DFT results

Q: What does GGA-PBEsol give for the Rh_{Al} defect in alpha-Al2O3 (neutral charge state)?
A: The rhodium–oxygen distance for the 6 closest oxygen neighbors is 2.01 angstrom and the longitudinal force constant Φ_L(Rh–O) for the 6 O atoms nearest to Rh is 12.3 eV/Å².